{"compound": "intermediate in the aqueous cleavage of the Si-B bond of SiH2(OH)-BH3⁻ (a cluster model of boron-doped silicon) by OH⁻", "system": "3 further explicit waters, etchant at 1 mol/L, direct path with no adduct; at this point: with the bond whole", "method": "ωB97M-V/SMD//B3LYP-D4", "remark": "continuum solvation is poor at so high a charge", "Si(central)–B(leaving) Wiberg index": 0.24, "net atomic charge of the silicon centre from intrinsic atomic orbitals [e]": 1.24, "IAO charge on the leaving B [e]": -0.37}